compound	symmetry	method	remark	result
Y8InSn5	#82	r2SCAN	-	number of 5s electrons per tin atom in filled states 1.4; band center ε_5s − EF of occupied Sn states -7.10 eV; number of 5p electrons per tin atom in filled states 3.2; band center ε_5p − EF of occupied Sn states -1.69 eV
AgIn2Ga	#38	r2SCAN	metallic, and in good metals electrons carry most of the heat	bulk/shear modulus ratio 4.07; longitudinal speed of sound 3.00 km/s; shear wave velocity 1.29 km/s; average elastic wave velocity vm 1.46 km/s; Debye temperature TD 155 K; theoretical minimum κL 0.40 W/m-K
Ra2NpS6	#137	r2SCAN+rVV10	-	in-plane (ab) hole effective mass 2.1 m_e; m*h,∥c 4.5 m_e
La2NiPd3Al4	#115	r2SCAN	-	E_form -0.8 eV per atom